Calculated properties

ilmenite-type CdGeO$_{3}$ | optB86b-vdW | volumetric mass density 6.73 g/cm3 | formation energy with respect to competing phases 3 meV per atom [expt.: CdGeO3 (diopside type, C2/c): density = 5.7 g/cm³ (direct density measurement)]
Mg$_{26}$LiSe$_{27}$ (Fm$\bar{3}$m) | B3LYP | volumetric mass density 4.04 g/cm3 | formation energy with respect to competing phases 141 meV per atom
Mg3Si4O10(OH)2 (P-1) | r2SCAN+rVV10 | volumetric mass density 2.84 g/cm3 | formation energy with respect to competing phases -16 meV per atom | cohesive energy per atom 5.87 eV atom⁻¹ [expt.: density = 2.784 g/cm³ (talc, at STP)]
Sr7Cu16VO24 (P1) | r2SCAN+U | volumetric mass density 5.52 g/cm3 | formation energy with respect to competing phases 116 meV per atom
CoBa$_{2}$O$_{4}$ (I4/mmm) | DFT (r2SCAN) | volumetric mass density 6.29 g/cm3 | formation energy with respect to competing phases 83 meV per atom | cohesive energy per atom 5.09 eV atom⁻¹ | total DOS at the Fermi energy 0.10 per eV per atom
fluorite-type CoSi2 (Fm-3m) | DFT (r2SCAN) | volumetric mass density 5.09 g/cm3 | cohesive energy per atom 5.09 eV atom⁻¹ | total DOS at the Fermi energy 0.318 per eV per atom [expt.: density = 4.9 g/cm³ (cubic, 298 K), cohesive energy = 341.1 kcal/mol (latent heat of sublimation)]
Zn$_{4}$TeSe$_{3}$ (I$\bar{4}$2m) | r2SCAN+rVV10 | volumetric mass density 5.47 g/cm3 | formation energy with respect to competing phases 14 meV per atom | cohesive energy per atom 2.91 eV atom⁻¹
ZnAg$_{2}$GeTe$_{4}$ (I$\bar{4}$) | r2SCAN+rVV10 | volumetric mass density 5.99 g/cm3 | formation energy with respect to competing phases -1 meV per atom | cohesive energy per atom 2.94 eV atom⁻¹
Mn2Co3Ga (Cmmm) | DFT (r2SCAN) | volumetric mass density 8.36 g/cm3 | formation energy with respect to competing phases 45 meV per atom | cohesive energy per atom 4.08 eV atom⁻¹ | total DOS at the Fermi energy 0.43 per eV per atom
Au$_{2}$SrSiSe$_{4}$ (I222) | r2SCAN+rVV10 | volumetric mass density 6.62 g/cm3 | formation energy with respect to competing phases 49 meV per atom | cohesive energy per atom 3.92 eV atom⁻¹
perovskite SnCaO$_{3}$ | DFT (r2SCAN) | volumetric mass density 5.55 g/cm3 | formation energy with respect to competing phases -23 meV per atom | cohesive energy per atom 5.25 eV atom⁻¹ [expt.: density = 5.572 g/cm³ (perovskite type, X-ray cell volume)]
TiPb$_{3}$O$_{5}$ (P2$_{1}$) | DFT (r2SCAN) | volumetric mass density 7.66 g/cm3 | formation energy with respect to competing phases 32 meV per atom | cohesive energy per atom 4.97 eV atom⁻¹
rhombohedral GaLaO$_{3}$ (R$\bar{3}$c) | DFT (r2SCAN) | volumetric mass density 7.23 g/cm3 | formation energy with respect to competing phases -15 meV per atom | cohesive energy per atom 6.02 eV atom⁻¹ [expt.: GaLaO3 (perovskite, Pnma): density = 7.208 g/cm³ (from unit-cell volume)]
BaNi2Sn2 (P4/nmm) | r2SCAN+rVV10 | volumetric mass density 7.50 g/cm3 | formation energy with respect to competing phases 86 meV per atom | cohesive energy per atom 4.18 eV atom⁻¹ | total DOS at the Fermi energy 0.67 per eV per atom
chalcopyrite SnMgAs$_{2}$ (I$\bar{4}$2d) | vdW-DF3-opt2 | volumetric mass density 4.35 g/cm3 | formation energy with respect to competing phases 6 meV per atom
Au$_{2}$Pt$_{3}$Ba (P6/mmm) | DFT (r2SCAN) | volumetric mass density 15.21 g/cm3 | formation energy with respect to competing phases 3 meV per atom | cohesive energy per atom 4.88 eV atom⁻¹ | total DOS at the Fermi energy 0.61 per eV per atom
BiTmPo$_{3}$ (R3m) | r2SCAN+rVV10 | volumetric mass density 9.26 g/cm3 | formation energy with respect to competing phases 20 meV per atom
V$_{16}$Ni$_{4}$MgCu$_{3}$O$_{48}$ (C2) | hybrid DFT (HSE06) | volumetric mass density 3.54 g/cm3 | formation energy with respect to competing phases 6 meV per atom
Sn$_{4}$Ta$_{5}$ (I4/m) | DFT (r2SCAN) | volumetric mass density 12.30 g/cm3 | cohesive energy per atom 5.75 eV atom⁻¹ | total DOS at the Fermi energy 0.585 per eV per atom
CdCu$_{2}$SiS$_{4}$ (Pmn2$_{1}$) | r2SCAN+rVV10 | volumetric mass density 4.36 g/cm3 | formation energy with respect to competing phases -16 meV per atom | cohesive energy per atom 3.97 eV atom⁻¹ [expt.: density = 4.2621 g/cm³ (low-temperature, orthorhombic, X-ray density)]
ZnCd$_{3}$Se$_{4}$ (I$\bar{4}$2m) | r2SCAN+rVV10 | volumetric mass density 5.57 g/cm3 | formation energy with respect to competing phases 4 meV per atom | cohesive energy per atom 2.80 eV atom⁻¹
ScGeSi (Cmcm) | r2SCAN+rVV10 | volumetric mass density 4.60 g/cm3 | formation energy with respect to competing phases 38 meV per atom | cohesive energy per atom 4.94 eV atom⁻¹ | total DOS at the Fermi energy 0.34 per eV per atom
Nb$_{4}$Ra$_{5}$O$_{15}$ (P$\bar{3}$m1) | DFT (r2SCAN) | volumetric mass density 7.97 g/cm3 | formation energy with respect to competing phases -25 meV per atom | cohesive energy per atom 6.28 eV atom⁻¹
Ba$_{4}$OF$_{6}$ (P4$_{2}$/nmc) | DFT (r2SCAN) | volumetric mass density 4.76 g/cm3 | formation energy with respect to competing phases 25 meV per atom | cohesive energy per atom 5.38 eV atom⁻¹
PtBa$_{2}$O$_{3}$ (Imm2) | DFT (r2SCAN) | volumetric mass density 8.11 g/cm3 | formation energy with respect to competing phases -18 meV per atom | cohesive energy per atom 5.23 eV atom⁻¹
CdSe$_{2}$O$_{5}$ (C2/c) | DFT (r2SCAN) | volumetric mass density 4.79 g/cm3 | formation energy with respect to competing phases -11 meV per atom | cohesive energy per atom 3.52 eV atom⁻¹
TiHf$_{2}$N$_{3}$ (I4/mmm) | OFR2 | volumetric mass density 11.30 g/cm3 | total DOS at the Fermi energy 0.35 per eV per atom
MnBaPF (P4/nmm) | r2SCAN+rVV10 | volumetric mass density 4.95 g/cm3 | formation energy with respect to competing phases -19 meV per atom | cohesive energy per atom 4.79 eV atom⁻¹
AlGdO$_{3}$ perovskite (Pnma) | DFT (r2SCAN) | volumetric mass density 7.44 g/cm3 | formation energy with respect to competing phases -19 meV per atom | cohesive energy per atom 6.81 eV atom⁻¹ [expt.: density = 7.44 g/cm³ (perovskite, from unit-cell volume)]
Ba4AsBr5 (Immm) | r2SCAN+rVV10 | volumetric mass density 4.29 g/cm3 | formation energy with respect to competing phases 50 meV per atom | cohesive energy per atom 4.18 eV atom⁻¹
Zr2HgN (P63/mmc) | DFT (r2SCAN) | volumetric mass density 9.54 g/cm3 | formation energy with respect to competing phases -32 meV per atom | cohesive energy per atom 5.30 eV atom⁻¹ | total DOS at the Fermi energy 0.34 per eV per atom
Co$_{2}$LaAs$_{2}$ (I4/mmm) | DFT (r2SCAN) | volumetric mass density 7.83 g/cm3 | formation energy with respect to competing phases 59 meV per atom | cohesive energy per atom 4.58 eV atom⁻¹ | total DOS at the Fermi energy 0.50 per eV per atom